2H-MoSe2 [P63/mmc], Mn on Mo's site by r2SCAN+rVV10 (remark: this charge state isn't settled) -> nearest-neighbour distance dNN of Mn (neighbour: Se), charge 0 2.44 Å, off-center displacement of Mn (charge state 0) 0.06 Å, nearest-neighbour distance dNN of Mn (neighbour: Se), charge -1 2.43 Å, off-center displacement of Mn (charge state -1) 0.12 Å